Computed values

| crystal | space group | method | result |
|---|---|---|---|
| LiMnNiSn | F-43m, #216 | DFT (r2SCAN) | density 7.00 g/cm³; cohesive energy 3.50 eV/atom; states at Fermi level 0.251 per eV per atom |
| CoAl2Se4 | P-42m | r2SCAN+rVV10 | density 4.15 g/cm³; energy above competing phases 110 meV/atom; cohesive energy 4.01 eV/atom |
| Sc4ZrN2 | I4/mmm, #139 | DFT (r2SCAN) | density 4.26 g/cm³; energy above competing phases 59 meV/atom; cohesive energy 5.69 eV/atom; states at Fermi level 0.39 per eV per atom |
| CrPoI | P2_1/m, #11 | r2SCAN+rVV10 | density 6.99 g/cm³; energy above competing phases -31 meV/atom; cohesive energy 2.97 eV/atom |